Compound, System, Functional, Remark, aa component of the electronic dielectric tensor, Electronic dielectric constant ε_∞ along b, High-frequency dielectric constant along c
Ruddlesden-Popper form of Ca2HfO4, "stress-free, space group Pbca, the ideal Ruddlesden-Popper cell's axes a ≤ b", PBEsol on r²SCAN+rVV10 geometries, this method missed its lab check, 4.06, 4.06, 4.00
rutile TiO2–SnO2 with (001) superlattice ordering, "3 and 1 cation planes in turn, stress-free, space group Imma, the ideal rutile cell's axes a ≤ b", LDA, the same calculation in PBEsol on the r2SCAN+rVV10 structure missed its lab check, 6.31, 6.31, 7.32
rutile TiO2 with 3 Ge for Ti in 8 formula units, "one quasi-random cell, stress-free, space group C2/m, the ideal rutile cell's axes a ≤ b", PBEsol, the same calculation in PBEsol on the r2SCAN+rVV10 structure missed its lab check, 5.98, 5.98, 7.05
KNbO3 in its perovskite form, "(001) film at -3% biaxial strain, space group P4mm, pseudocubic axes a ≤ b", PBEsol, the same calculation in PBEsol on the r2SCAN+rVV10 structure missed its lab check, 5.75, 5.75, 4.48
perovskite BaTiO3, "(111) film at 0% biaxial strain, space group R3m, pseudocubic axes a ≤ b ≤ c", LDA, the same calculation in PBEsol on the r2SCAN+rVV10 structure missed its lab check; functionals give different space groups, 6.31, 6.26, 6.29
rutile TiO2, "(110) film clamped to the lattice of MoO2, space group Imma, the ideal rutile cell's axes a ≤ b", PBEsol on r²SCAN+rVV10 geometries, this method missed its lab check, 6.38, 6.38, 8.18
rutile TiO2 supercell (8 formula units) containing 1 oxygen vacancy and 2 Y substituting for Ti, "lowest arrangement found, (101) film clamped to the lattice of IrO2, space group P1, the ideal rutile cell's axes", PBEsol, the same calculation in PBEsol on the r2SCAN+rVV10 structure missed its lab check; the rutile cell is partly reconstructed, 5.67, 5.59, 6.02
16-formula-unit anatase TiO2 cell containing 1 substitutional La_Ti and 1 interstitial H_i, "lowest arrangement found, stress-free, space group Pm, the ideal anatase cell's axes a ≤ b", PBEsol, the same calculation in PBEsol on the r2SCAN+rVV10 structure missed its lab check, 6.42, 6.31, 5.85